Task: estimate the rev-vdW-DF2 result for an ordered monolayer of the aminosilane C12H29NSi (O-H* + R-SiMe2(NMe2) → O-SiMe2R* + HNMe2, R = octyl) on OH-covered (0001) face of α-Al<sub>2</sub>O<sub>3</sub> bearing 15.3 bridging OH groups per square nanometre (coverage 2.04 molecules nm⁻², 2 per surface cell) (remark: this kind of calculation missed its lab check; such changes were mostly too negative).
Answer: coating-induced vacuum level shift without band bending 0.60 eV

Q: What does PBE0-D3(BJ) on r2SCAN+rVV10 geometries give for the reaction Si-H + HF → Si-F + H2 of one molecule with one Si-H bond in a-SiCN:H with 21 at.% H (modeled as Si<sub>46</sub>N<sub>32</sub>C<sub>26</sub>H<sub>28</sub>) (single site chosen for low TS energy, bond length: 1.47 Å, attacked Si coordination: 1 H + 2 N + 1 C, leaving H coordination: 1 Si) (remark: not checked against measurements; the glass is a bond-switching model; this glass's gap and easiest reactions may be those of defects)?
A: The energy of the unreacted molecule adjacent to the bond vs. the isolated molecule and guest-free glass is -0.09 eV.

Task: estimate the harmonic transition-state theory on rev-vdW-DF2 result for the reaction Ti(cyclo[CCHCHCHCH])(Cp)* → Ti(Cp)* + cyclo[CCHCHCHCH]* on Si-terminated C54-TiSi2(111) (remark: this method missed its lab check on barriers).
Answer: decadic logarithm of the forward rate coefficient in s⁻¹ at 200 °C 2.8, decadic logarithm of the forward rate coefficient in s⁻¹ at 300 °C 4.7 and decadic logarithm of the forward rate coefficient in s⁻¹ at 400 °C 6.1

Q: What does ωB97M-V//r2SCAN+rVV10 give for the reaction O-H* + O-Zr(NMe2)3* → (O)2Zr(NMe2)2* + HNMe2 (later ligand exchange; following O-H* + Zr(NMe2)4 → O-Zr(NMe2)3* + HNMe2; the grafted Zr is bonded to one O of the surface) on amorphous SiO2 with 4.1 OH per nm² (1.45 nm² cell) (remark: r2SCAN+rVV10 missed its lab check on barriers; may be largely strain; one patch of a glass that a learned potential made)?
A: The ΔE‡ is 0.19 eV.

Task: estimate the RPBE//rev-vdW-DF2 result for MoO(C<sub>2</sub>H<sub>5</sub>)Cl<sub>3</sub>* → MoO(C<sub>2</sub>H<sub>4</sub>)Cl<sub>3</sub>* + H* on Mo(110) (remark: this method puts whole depositions too far uphill).
Answer: reaction energy E<sub>rxn</sub>, non-interacting separate adsorbates -0.70 eV

Q: What does r2SCAN+rVV10 give for the etch step (*Si)2(*SiI)SiI + I2(g) → (*Si)(*SiI)SiI2 + *SiI (I2 breaking the Si-Si back bond) on Si(100)-(2×1):I with one I per dimer atom (supercell cross-section 1.18 nm²) (remark: includes the strain of a crowded layer)?
A: The ΔE<sub>ZPE</sub>, adsorbed reactant to TS is 0.00 eV, the ZPE(TS) − ZPE(separated reactants) is 0.01 eV and the change in zero-point energy upon adsorption, before reaction is 0.01 eV.

Task: estimate the GGA-PBEsol result for tetragonal Hf<sub>0.5</sub>Zr<sub>0.5</sub>O<sub>2</sub>:Ti (P42/nmc, Ti at 6.25% of cations) (on a (111) polar-phase template at +2% epitaxial strain, in its own energetically favored orientation, one Hf<sub>15</sub>Zr<sub>15</sub>Ti<sub>2</sub>O<sub>64</sub> quasirandom configuration) (remark: the same calculation in r2SCAN+rVV10 missed its lab check; the tetragonal cell is distorted, and is tetragonal only on average).
Answer: relative energy with respect to the ferroelectric Pca2_1 film 16.6 meV per formula unit

Q: What does r2SCAN+rVV10 give for the reaction CH3(g) + H* → CH4(g) (abstraction by a radical) at a surface Si atom on 4H-SiC(11-20) covered with H (periodic surface cell, 1.07 nm²)?
A: The R(C-H) in the transition-state geometry, new bond is 1.65 Å, the TS bond length of the Si–H bond that is cleaved is 1.60 Å and the lower bound on the imaginary mode frequency at the first-order saddle point is 760 cm-1.

Q: What does harmonic transition-state theory on RPBE//rev-vdW-DF2 give for the reaction Ru(cymene)(chd)* + O* → Ru(cyclo[C(C(CH3)2)CHCHC(CH3)CHCH])(chd)* + OH* on Ru(0001) (chd: 1,3-cyclohexadiene, cymene: p-cymene) (remark: a bond is so stretched that an adsorbate may be little more than its pieces)?
A: The log10 of the reverse rate coefficient in s⁻¹ per surface site at 300 °C, for unit coverages of the reacting species is -6.3.

Task: estimate the r2SCAN+rVV10 result for rutile-structured TiO<sub>2</sub> with 2 aluminum substituted for titanium and 1 missing oxygen atom per 8 formula units (most energetically favorable configuration examined, (110) film with -2% biaxial misfit strain, symmetry Cm, ideal rutile parent-cell axes a ≤ b) (remark: this method missed its lab check; r2SCAN+rVV10 missed a lab check of how strain shifts anatase's soft mode; undoped rutile TiO2 comes out much too soft).
Answer: soft-mode wavenumber along a 276 cm-1, frequency of the soft mode polarized along b 276 cm-1, soft-mode wavenumber along c 199 cm-1, a-axis soft-mode contribution normalized to the a-axis ionic dielectric constant 0.17, relative weight of the soft mode in the phonon part of the permittivity (E ∥ b) 0.17 and Δε<sub>soft</sub>/ε<sub>ion</sub> along c 0.16

Task: estimate the PBEsol on rescaled r2SCAN geometries result for a freestanding 0.88-nm-thick (111)-oriented thin film of Rh (space group Fm-3m) (4-layer slab) (remark: this method missed its lab check on elements' work functions).
Answer: workfunction ϕ 5.27 eV

Q: What does r²SCAN give for an O atom (bonded to 3 In; to 4 In without the defect; 2.82 Å from the defect) at an O vacancy holding one H (charge +1; as H on metal; the missing O was bonded to 3 In; nearest metals In at 2.0 Å, In at 2.2 Å, In at 2.5 Å, In at 3.2 Å and In at 3.7 Å) in am-In<sub>2</sub>O<sub>3</sub> (remark: such values missed their lab check; a learned potential made the glass)?
A: The NQCC C_Q for ¹⁷O is 4.80 MHz and the EFG asymmetry parameter η is 0.32.

Q: What does one-shot HSE06 on r2SCAN+rVV10 orbitals and geometries give for a free-standing (100) film of 6 cation layers cut from monoclinic (P21/c) HfO2 (with 2 NH3 taken up on each face per 27 Å² cell) (remark: not checked against measurements; the lowest empty level may be a vacuum state; sensitive to the arrangement of H; the k-mesh can miss a band edge)?
A: The average electron affinity (EA) of the top and bottom surfaces is 0.56 eV and the calculated VBM–CBM gap (counting any surface states) is 4.7 eV.

Q: What does GGA-PBEsol give for Ba-doped polar orthorhombic ZrO<sub>2</sub> (Pca2₁) with Ba on 3.12% of cation sites and charge-compensating vacancies on 1.56% of O sites ((001)-oriented film at -2% epitaxial strain, biaxial, one Zr<sub>31</sub>BaO<sub>63</sub> special quasirandom structure, uniform switching through the Pbcm phase, oxygen ions passing through the cation planes) (remark: not checked against measurements)?
A: The switching barrier E<sub>b</sub> is 112.0 meV per formula unit, the ΔE between final and initial polarization states, E<sub>final</sub> − E<sub>initial</sub>, with dopants kept on their original sites is -0.1 meV per formula unit and the spontaneous polarisation along c, taken as half the switched charge is 61.5 μC/cm².

Task: estimate the rev-vdW-DF2 result for an ordered monolayer of the carboxylic acid C7H6O2 (R-COOH → RCOO* + H*, R = phenyl, H* on a surface anion) on bare Cu2O(111) (remark: this kind of calculation missed its lab check; a non-stoichiometric surface may be more stable; at one density or more, not every molecule is bonded to the surface; at one density or more, protons moved, so the layer isn't quite the equation's product; at one density or more, includes a rearrangement of the surface).
Answer: surface coverage giving the lowest energy per molecule, out of 3.23 and 4.84 3.23 molecules/nm²

Q: What does r2SCAN+SOC + Boltzmann transport with a constant mean free path give for Ni2NbSn (space group Fm-3m) (r2SCAN structure) (remark: the same calculation in r2SCAN missed its lab check; the lattice has imaginary phonons at 295 K in one or more functionals)?
A: The 295 K Hall concentration (unsigned, from the mean Hall coefficient) is 1.96 ×10²² cm⁻³ and the Hall mobility μ<sub>H</sub> at 295 K per nanometer of mean free path is 2.68 cm²/Vs.

Task: estimate the HSE06 on r2SCAN geometries result for an O atom (bonded to 1 Ga and 2 Zn; 3.12 Å from the defect) at an O vacancy (charge 0; the missing O was bonded to 2 Ga and 2 Zn; nearest metals Zn at 1.7 Å, Ga at 1.8 Å, Ga at 1.8 Å, Zn at 2.6 Å and Zn at 3.1 Å) in amorphous Ga-Zn oxide (Ga:Zn = 1:1) (remark: such values missed their lab check; a learned potential made the glass; the sign means little, as η is near 1).
Answer: NQCC C_Q for ¹⁷O 4.75 MHz

Task: estimate the r2SCAN ΔSCF result for an In atom (neighbours O at 2.12, 2.13, 2.16, 2.23, 2.28 and 2.28 Å; nearest metal In at 2.97 Å) in amorphous In-Zn oxide (In:Zn = 5:1) (defect-free, quenched sample 2) (remark: not checked against measurements; a learned potential made the glass).
Answer: In 3d XPS binding energy shift vs. the mean over In atoms in the defect-free film -0.01 eV

Task: estimate the r²SCAN result for hydrogen interstitial in melt-quenched amorphous InGaZnO<sub>4</sub> (270 K/ps) (168-atom cell, configuration 4, Fermi energy at the conduction band edge, ½H<sub>2</sub> reference) (remark: a learned potential made the glass; not checked against measurements).
Answer: formation energy E^f[X^q] of the lowest-energy site, q = +1 -1.32 eV and minimum formation energy across sites in the -1 charge state, excluding non-hydride configurations at -1 0.50 eV

Task: estimate the RPBE//rev-vdW-DF2 result for CH<sub>2</sub>NH on Cu(111) (remark: the same calculation in rev-vdW-DF2 missed its lab check).
Answer: binding energy to the surface (negative if bound) -0.18 eV and reaction energy to form it from the gases CH<sub>4</sub>, NH<sub>3</sub> and H<sub>2</sub> 2.28 eV

Task: estimate the r2SCAN+rVV10 result for Hf<sub>0.5</sub>Zr<sub>0.5</sub>O<sub>2</sub> in the monoclinic P21/c structure with 6.25% O-site vacancies, uncompensated (zero external stress, random alloy modelled by one Hf<sub>16</sub>Zr<sub>16</sub>O<sub>60</sub> SQS).
Answer: Q<sub>Bader</sub>(Hf), mean 2.69 e, Q<sub>Bader</sub>(Zr), mean 2.40 e and Q<sub>Bader</sub>(O), mean -1.36 e

Q: What does CCSD(T)//ωB97X-D3(BJ) give for the gas-phase dissociative electron attachment e⁻ + tBuF → tBu⁻ + F (parent molecule: tert-butyl fluoride) (remark: not checked against measurements)?
A: The thermodynamic threshold (T = 0 K) is 4.99 eV.

Task: estimate the LAK on r2SCAN geometries result for a Zn atom (bonded to 5 O; to 4 O without the defect; 3.77 Å from the defect) at interstitial H (charge -1; as H on metal; nearest metals Ga at 1.5 Å, Ga at 2.3 Å, Zn at 2.5 Å, Zn at 3.0 Å and Ga at 3.1 Å) in non-crystalline In–Ga–Zn oxide with [In]:[Ga]:[Zn] = 1:1:4 (remark: such values missed their lab check; a learned potential made the glass; usually not the lowest form at this charge).
Answer: C_Q (e²qQ/h) of ⁶⁷Zn 16.6 MHz

Q: What does ωB97M-V/SMD//B3LYP-D4 give for the Mo–O bond-breaking reaction of MoO<sub>2</sub>(OH)-OMoO<sub>2</sub>OH (MoO<sub>3</sub> cluster model) in water with NH<sub>2</sub>OH as the O-nucleophile (3 additional explicit H₂O, etchant at 1 mol L⁻¹, path starting with binding of the new group at the metal center) (remark: this method missed its lab check; includes the metal's uptake of water; the metal may hold too few waters; forms with a further bridge, which can be much lower, were left out)?
A: The complexation free energy at 25 °C (reactant complex minus separated reactants) is -24.3 kJ mol⁻¹, the free energy of TS1 (Mo–O formation with H transfer) relative to the isolated reactants at 25 °C is -3.8 kJ mol⁻¹, the ΔG(separated reactants → intermediate) at 25 °C, with the bond still intact and a new ligand other than water on the metal is -10.5 kJ mol⁻¹ and the ΔG of the product complex vs. separated reactants (25 °C) is 19.2 kJ mol⁻¹.

Q: What does harmonic transition-state theory on rev-vdW-DF2 give for scission of chemisorbed RuO<sub>2</sub> into adsorbed RuO and adsorbed O on CsCl-type RuSi(110) with Ru/Si termination (remark: this method missed its lab check on barriers; the surface itself rearranges; the barrier may be too low, as DFT didn't follow the whole path; the barrier may be far too high, as the path may not begin at the reactant's lowest pose)?
A: The decadic logarithm of the forward rate coefficient in s⁻¹ at 200 °C is -1.5, the decadic logarithm of the forward rate coefficient in s⁻¹ at 300 °C is 1.1 and the decadic logarithm of the forward rate coefficient in s⁻¹ at 400 °C is 2.9.

Task: estimate the r2SCAN ΔSCF on r2SCAN+rVV10 geometries result for a surface F atom (bonded to 2 Zr; 0.9 Å below the surface's top heavy atom; one of 9 alike) of fluorinated monoclinic ZrO2(-111), with 18.0 F per nm² (remark: its lab check passed, but had no case like this; the surface is metastable, as it has a lower form).
Answer: E<sub>B</sub>(F 1s) (E<sub>vac</sub> = 0, calibrated to one experimental line) 691.89 eV

Task: estimate the HSE06 on r2SCAN geometries (VASP) result for Sn substituting for In at an intrinsic stacking fault (ISF) on (111) in InAs (space group F-43m) (charge state +1) (remark: not checked against measurements; uncertain by about 0.005 eV from the potential step across the fault).
Answer: dopant segregation energy at the site closest to the fault plane, taken from the side of the polar fault with the lower dopant energy, negative values meaning segregation is favored 0.015 eV and dopant segregation energy at the most favorable site near the fault, taken from the side of the polar fault with the lower dopant energy, negative values meaning segregation is favored -0.001 eV

Q: What does ωB97M-V/SMD//B3LYP-D4 give for neutral Si–O bond hydrolysis in Si(OH)<sub>3</sub>–OSi(OH)<sub>3</sub> (SiO<sub>2</sub> cluster model) in water (extra explicit H2O: 3, medium: pure water, mechanism: associative) (remark: this method missed its lab check; the change with temperature is unreliable)?
A: The ΔG‡ at 80 °C (maximum rise in G from the reactants or any prior minimum) is 93.4 kJ mol⁻¹, the common logarithm of the transition-state theory (TST) rate per bond per second in pure water at 80 °C is -0.9, the ΔG‡ at 160 °C (maximum rise in G from the reactants or any prior minimum) is 110.1 kJ mol⁻¹ and the common logarithm of the transition-state theory (TST) rate per bond per second in pure water at 160 °C is -0.3.

Task: estimate the CCSD(T)//ωB97X-D3(BJ) result for the dipolar dissociation (DD) channel e + SO<sub>2</sub>Br<sub>2</sub> → Br⁻ + [SO<sub>2</sub>Br]⁺ + e (gas phase, rearranged cation) (remark: not checked against measurements).
Answer: thermodynamic threshold (T = 0 K) 8.21 eV

Q: What does r²SCAN give for an O atom (bonded to 3 In and 1 Zn at 1.99 to 2.21 Å) in amorphous In-Zn oxide (In:Zn = 2:1) (defect-free, quenched sample 1) (remark: such values missed their lab check; a learned potential made the glass)?
A: The NQCC C_Q for ¹⁷O is 1.75 MHz and the EFG asymmetry parameter η is 0.71.

Task: estimate the ωB97M-V/C-PCM//B3LYP-D4 result for the aqueous cleavage of the Si-Si bond of Si(SiH3)2(OH)-SiH3 (a cluster model of silicon) by F⁻ with NH4⁺ (3 further explicit waters, etchant at 1 mol/L, its parts already together, associative path) (remark: this method missed its lab check; the change with temperature is unreliable).
Answer: log₁₀(k<sub>TST</sub>/s⁻¹) per bond (80 °C, [preassociated etchant] = 1 M) 2.1

Q: What does r2SCAN ΔSCF on HSE06 geometries give for a Ga atom (bonded to 4 N at 1.92 to 1.99 Å; 1.3 Å into the GaN from the interface at the N face (000-1) of GaN) in a stack of SiO2 on the polar faces of GaN (remark: atoms' shifts narrowly missed their lab check; one small model of the interface)?
A: The ΔBE(Ga 2p) vs. the GaN interior mean is 0.20 eV.